crystal & symmetry & system & functional & remark & result \\
\hline
ZB InP & - & Cu replacing In (Cu$_{In}$) & r2SCAN+rVV10 with HSE06 band edges & less sure for a partly filled d or f shell; this method missed its lab check & transition level above valence band (-1/-2) 0.80 eV; transition level below conduction band (-1/-2) 0.62 eV \\
monoclinic WO$_{3}$ & P2$_{1}$/c, #14 & Au interstitial defect (Au$_{i}$) & HSE & a lower state may be missing; spin-orbit coupling matters here, and is left out; less sure for a partly filled d or f shell; a charge may not be stable; the host's gap is unsure; this method missed its lab check & transition level above valence band (+4/+3) 0.18 eV; transition level below conduction band (+4/+3) 2.99 eV \\
h-BN & - & N vacancy (V$_{N}$), N↑ − N↓ equivalent to 0 μB at q = +1 and 1 μB at q = 0 & HISS & this method missed its lab check & transition level above valence band (+1/0) 3.89 eV; transition level below conduction band (+1/0) 2.37 eV \\
tetragonal ZrSiO$_{4}$ & I4$_{1}$/amd, #141 & Ir replacing Si (Ir$_{Si}$) & HSE & spin-orbit coupling matters here, and is left out; less sure for a partly filled d or f shell; a charge may not be stable; the host's gap may be too narrow & transition level above valence band (-1/-2) 4.83 eV; transition level below conduction band (-1/-2) 1.63 eV; transition level above valence band (-2/-3) 5.06 eV; transition level below conduction band (-2/-3) 1.40 eV \\
monoclinic BiSbTe$_{3}$ & P2/m, #10 & Ge replacing Sb (Ge$_{Sb}$), chemically ordered alloy & DD-RSH-CAM + a hydrogenic model with r2SCAN's band mass & an unsure finite-size correction; spin-orbit coupling matters here, and is left out; this method missed its lab check & transition level above valence band (0/-1) 0.00 eV; transition level below conduction band (0/-1) 0.47 eV \\
cubic CdMg$_{3}$Te$_{4}$ & P$\bar{4}$3m, #215 & Li replacing Mg (Li$_{Mg}$), chemically ordered alloy & DD-RSH-CAM & spin-orbit coupling matters here, and is left out; this method missed its lab check & transition level above valence band (+1/-1) 0.69 eV; transition level below conduction band (+1/-1) 2.66 eV \\
sphalerite-type CdTe & - & Ta replacing Cd (Ta$_{Cd}$) & G0W0@r2SCAN + r2SCAN+rVV10 relaxation energies & spin-orbit coupling matters here, and is left out; less sure for a partly filled d or f shell; a charge may not be stable; not converged with the cell's size; not checked against measurements & transition level above valence band (+3/+2) 0.46 eV \\
rutile TiO$_{2}$ & - & Cu replacing Ti (Cu$_{Ti}$), N↑ − N↓ equivalent to 3 μB at q = 0 and 2 μB at q = -1 & DD-r2SCAN & the same atoms are lower as another defect; depends on the cell's size; the host itself traps this carrier about as well & transition level above valence band (0/-1) 0.48 eV; transition level below conduction band (0/-1) 2.99 eV \\
CuAu-I ordered GaInAs$_{2}$ & P$\bar{4}$m2, #115 & Sb replacing Ga (Sb$_{Ga}$), N↑ − N↓ equivalent to 0 μB at q = +2 and 1 μB at q = +1 & HSE & - & transition level above valence band (+2/+1) 0.52 eV; transition level below conduction band (+2/+1) 0.11 eV \\
cubic Dy$_{2}$O$_{3}$ & Ia$\bar{3}$, #206 & Re replacing Dy (Re$_{Dy}$), lattice site of multiplicity 8 and Wyckoff letter a, bonded to 6 O, bond lengths averaging 2.28 Å & r2SCAN with HSE06 band edges & spin-orbit coupling matters here, and is left out; less sure for a partly filled d or f shell; an unsure finite-size correction; the host's gap may be too narrow & transition level above valence band (+4/+3) 1.20 eV; transition level below conduction band (+4/+3) 4.25 eV \\
cubic La$_{2}$O$_{3}$ & - & Si replacing O (Si$_{O}$) & HSE & r2SCAN misplaces the host's 4f levels; a charge may not be stable; the host's gap may be too narrow & transition level above valence band (+5/+4) 3.08 eV; transition level below conduction band (+5/+4) 1.86 eV; transition level above valence band (+4/+3) 3.25 eV; transition level below conduction band (+4/+3) 1.69 eV \\
beta-Si$_{3}$N$_{4}$ & - & vacancy–Al complex (V$_{N}$–Al$_{Si}$), at the N site with 3 Si neighbors (average distance 1.73 Å), spin moment 1 μB in the +1 charge state and 0 μB in the 0 charge state & HSE & one charge is never the lowest (negative U) & transition level above valence band (+1/0) 0.49 eV; transition level below conduction band (+1/0) 5.28 eV \\
tetragonal AlInP$_{2}$ & P$\bar{4}$m2, #115 & Mg replacing Al (Mg$_{Al}$) & DD-RSH-CAM & may be too deep; this method missed its lab check & transition level above valence band (0/-1) 0.27 eV; transition level below conduction band (0/-1) 2.11 eV \\
2H-MoTe2 & P63/mmc & Be on Mo's site & r2SCAN+rVV10 with HSE06 band edges & a charge may not be stable & transition level above valence band (-1/-2) 0.87 eV; transition level below conduction band (-1/-2) 0.32 eV \\
β-Ga$_{2}$O$_{3}$ & - & Zn–Hf complex (Zn$_{Ga}$–Hf$_{Ga}$), most favourable atomic arrangement for each defect charge & HSE & its two charges lie on unlike sites or axes; not checked against measurements & transition level above valence band (+1/0) 0.60 eV; pressure coefficient of the transition level's height above the valence band (+1/0) -1 meV/GPa; pressure coefficient of the transition level's depth below the conduction band (+1/0) 47 meV/GPa \\
cubic TiSrO$_{3}$ & Pm$\bar{3}$m, #221 & Ir replacing Sr (Ir$_{Sr}$) & HSE & spin-orbit coupling matters here, and is left out; less sure for a partly filled d or f shell; an unsure finite-size correction; the host's gap is unsure & transition level above valence band (+5/+4) 0.42 eV; transition level below conduction band (+5/+4) 2.91 eV \\
cubic Al$_{3}$InP$_{4}$ & P$\bar{4}$3m, #215 & Fe replacing Al (Fe$_{Al}$), chemically ordered alloy & r2SCAN with HSE06 band edges & less sure for a partly filled d or f shell; the host's gap may be too narrow; this method missed its lab check & transition level above valence band (0/-1) 1.33 eV; transition level below conduction band (0/-1) 1.08 eV \\
ZrHfO$_{4}$ & Pc, #7 & Y–La complex (Y$_{Zr}$–La$_{Hf}$), ordered alloy, lowest-energy configuration for each charge state & r²SCAN & the pair may not be bound; not checked against measurements & transition level above valence band (0/-2) 0.26 eV; pressure coefficient of the transition level's height above the valence band (0/-2) 4 meV/GPa; pressure coefficient of the transition level's depth below the conduction band (0/-2) 9 meV/GPa \\
tellurobismuthite (Bi$_{2}$Te$_{3}$) & - & W interstitial defect (W$_{i}$) & HSE & a lower state may be missing; spin-orbit coupling matters here, and is left out; less sure for a partly filled d or f shell; this method missed its lab check & transition level above valence band (+3/0) 0.77 eV; transition level below conduction band (+3/0) 0.09 eV \\
periclase (MgO) & - & Zr replacing Mg (Zr$_{Mg}$), N↑ − N↓ equivalent to 1 μB at q = +1 and 2 μB at q = 0 & r²SCAN & this method missed its lab check & transition level above valence band (+1/0) 5.08 eV; transition level below conduction band (+1/0) 0.61 eV \\
monoclinic Al$_{7}$ScN$_{8}$ & Cm, #8 & Li replacing Al (Li$_{Al}$), ordered alloy, Wyckoff position 2a, coordinated by 4 N at an average distance of 1.91 Å & DD-RSH-CAM & a lower state may be missing & transition level above valence band (-1/-2) 2.32 eV; transition level below conduction band (-1/-2) 3.69 eV \\
α-Al$_{2}$O$_{3}$ & R$\bar{3}$c, #167 & H–Zn complex (H$_{i}$–Zn$_{Al}$), N↑ − N↓ equivalent to 1 μB at q = -1 and 0 μB at q = -2 & r²SCAN & one charge is never the lowest (negative U); the pair isn't bound at some charges; this method missed its lab check & transition level above valence band (-1/-2) 4.53 eV; transition level below conduction band (-1/-2) 2.62 eV \\
alpha-quartz SiO$_{2}$ & - & Li–N complex (Li$_{i}$–N$_{O}$), total spin moment of 1 μB in the -1 charge state and 0 μB in the -2 charge state, with a metastable structure in the -2 charge state & HISS & one charge is never the lowest (negative U); the pair isn't bound at some charges; this method missed its lab check & transition level above valence band (-1/-2) 8.10 eV; transition level below conduction band (-1/-2) 0.88 eV \\
luzonite Ga3AlAs4 & P-43m & Pd on Ga's site, an ordered alloy & DD-RSH-CAM & less sure for a partly filled d or f shell & transition level above valence band (+1/0) 0.26 eV; transition level below conduction band (+1/0) 1.63 eV; transition level above valence band (0/-1) 0.66 eV; transition level below conduction band (0/-1) 1.23 eV; transition level above valence band (-1/-2) 1.20 eV; transition level below conduction band (-1/-2) 0.69 eV \\